Mg8Au2Cu4AlGa in P2/m | PET-OMat-S (machine-learned potential) | Debye temperature from elastic wave velocities 255.2 K